{"compound": "extra carbon atom in an interstitial position near the SiO2/SiC(11-20) boundary (4H polytype)", "system": "1.3 Å into the amorphous SiO2 from interface 2, bonded to 1 C + 1 H + 1 O + 1 Si at charge +2, bonded to 1 O + 2 Si at charge -2", "method": "HSE06", "remark": "one site in one model; the defect moves or rebonds away from this site; this method missed its lab check; includes rebonding", "configuration-coordinate difference ΔQ between the +2 and 0 charge states [amu^½ Å]": 11.1}